Computed values

At the transition-state theory on HSE06-D3(BJ)//r2SCAN+rVV10 with a CCSD(T) cluster correction level, the etch step (*Si)2(*SiH)SiH + Cl2(g) → (*Si)2SiHCl + *SiHCl (Cl2 breaking the Si-Si dimer bond) on Si(100)-(2×1) passivated with one H per dimer atom (two per dimer) (cell area 1.18 nm²) (remark: r2SCAN+rVV10 missed its lab check on barriers; a lower path may exist) shows a log10 of the pseudo-first-order rate constant in s⁻¹ per free site, from the gas at 1 Torr and 25 °C of -6.9, a log10 of the pseudo-first-order rate constant in s⁻¹ per free site, from the gas at 1 Torr and 250 °C of -2.6, a log10 of the pseudo-first-order rate constant in s⁻¹ per free site, from the gas at 1 Torr and 600 °C of -0.3, a log10 of the surface reaction rate constant in s⁻¹ at 25 °C, from the adsorbed state of -0.3 and a log10 of the surface reaction rate constant in s⁻¹ at 250 °C, from the adsorbed state of 5.0.
According to transition-state theory on r2SCAN+rVV10, the etch step (*O)3Si(OH) + HBr(g) → (*O)3SiBr + H2O(g) (HBr replacing OH) on hydroxylated α-cristobalite SiO2(101) surface with a single-silanol density of 4.9 OH/nm² (cell area 1.63 nm²) (remark: this method missed its lab check on barriers) has a log10 of the pseudo-first-order rate constant in s⁻¹ per free site, from the gas at 1 Torr and 25 °C of -10.5, a log10 of the pseudo-first-order rate constant in s⁻¹ per free site, from the gas at 1 Torr and 250 °C of -5.0, a log10 of the pseudo-first-order rate constant in s⁻¹ per free site, from the gas at 1 Torr and 600 °C of -1.9, a log10 of the surface reaction rate constant in s⁻¹ at 25 °C, from the adsorbed state of -6.3, a log10 of the surface reaction rate constant in s⁻¹ at 250 °C, from the adsorbed state of 1.8 and a log10 of the surface reaction rate constant in s⁻¹ at 600 °C, from the adsorbed state of 6.2.